Calculated properties

the adsorbed TaCl2 species on the N-terminated (10-11) facet of ε-phase TaN was studied in optB88-vdW//rev-vdW-DF2 (remark: the same calculation in rev-vdW-DF2 missed its lab check), where its formation energy referenced to solid Ta and gas-phase HCl and H2 equals -3.78 eV.
Within r²SCAN+rVV10, a Pca2_1 ZrO2 (100) slab in vacuum (6 cation layers) (polar c direction, ε∥ = +3% (biaxial), both faces bare) (remark: not checked against measurements; it may have no barrier to the lower form; only metastable) is found to have a distance between cation planes 1 and 2, counting from the side with the higher vacuum potential of 2.732 Å, a distance between cation planes 2 and 3, counting from the side with the higher vacuum potential of 2.592 Å, a distance between cation planes 3 and 4, counting from the side with the higher vacuum potential of 2.604 Å, a distance between cation planes 4 and 5, counting from the side with the higher vacuum potential of 2.606 Å and a distance between cation planes 5 and 6, counting from the side with the higher vacuum potential of 2.601 Å.
the ring → chain transition of a C6 cluster adsorbed on the (110) face of Mo (chain-C6: a chain of bare carbon atoms, ring-C6: a ring of bare carbon atoms) was studied in harmonic transition-state theory on rev-vdW-DF2 (remark: this method missed its lab check on barriers; the saddle has no imaginary mode on a rigid slab; the barrier may be too low, as DFT didn't follow the whole path), where its log10(kf/s⁻¹) at 200 °C equals 5.8, its log10(kf/s⁻¹) at 300 °C equals 7.1, its log10(kf/s⁻¹) at 400 °C equals 8.1 and its log₁₀ of the backward rate constant kb (s⁻¹) at 300 °C equals -3.2.
Within r²SCAN+rVV10//rev-vdW-DF2, BH3 adsorbed on the Ru(10-11) surface (remark: the same calculation in rev-vdW-DF2 missed its lab check) is found to have an adsorption energy ΔE_ads (exothermic negative) of -3.31 eV.